According to PBE+D3, Te4Se5 in P1 (P1 ordering, 67% unlike pairs) (remark: doubtful: it includes the strain energy of another functional's geometry) has an E − E(P1 order, 89% unlike pairs) of 12.22 meV per atom.
According to PBE+U, GeHf3O8 in Pmmm has a harmonic mean of the directional hole effective masses of 2.100 m_e.
At the GGA-PBE level, SiGe3O8 in Immm (-1% biaxial strain parallel to (001)) shows a computed min. direct gap of 2.165 eV.
According to GGA-PBEsol, La2WO6 in I-42m has a crystal density of 6.306 g/cc, an average nearest-neighbor distance of 2.064 Å, a lattice constant a of 4.255 Å, a cell parameter along the c axis of 16.22 Å and a mean distance d_avg of the 4 nearest atoms from the W site of 1.788 Å.